Simulation summary

crystal & space group & system & method & remark & ²⁹Si HFC Axx (principal value of smallest magnitude) [MHz] & ²⁹Si hyperfine parameter A2 (principal values ordered by magnitude) [MHz] & largest-magnitude principal value of the ²⁹Si hyperfine tensor [MHz] \\
\hline
beta-silicon nitride & P6₃/m, no. 176 & Sc on the Si site, charge 0, spin 1/2, about Cs symmetry, nucleus: Si with 4 N at 1.71 to 1.74 Å, 1.74 Å from the atom with the most spin, the lower in isotropic coupling's size of 2 such & HSE06 & the isotropic part lacks core polarization & 23.7 & 24.0 & 24.8 \\
silicon (Si) & - & substitutional Bi neighboring substitutional Pt, charge 0, spin 1/2, about Cs symmetry, nucleus: Si with 4 Si at 2.35 to 2.36 Å, 5.6 Å from the atom with the most spin & HSE06 & the ground state is unsure; the isotropic part lacks core polarization & -25.4 & -26.1 & -37.9 \\
4H-silicon carbide & - & vanadium on the Si site neighboring a native C interstitial, 4H polytype, charge +1, spin 1, on the quasi-cubic site of Si, about C3v symmetry, nucleus: Si with 4 C at 1.86 to 1.92 Å, 3.93 Å from the atom with the most spin, mean of 3 alike & HSE06 & the ground state is unsure; the isotropic part lacks core polarization & -9.39 & -9.61 & -14.7 \\
alpha-quartz SiO2 & P3221 & Al on Si's site next to interstitial Na, charge +1, spin 1/2, about C1 symmetry, nucleus: Si with 4 O at 1.59 to 1.68 Å, 1.68 Å from the atom with the most spin & HSE06 & HSE06, which gave the structure, may spread the hole too far; the isotropic part lacks core polarization & 23.1 & 24.7 & 25.4 \\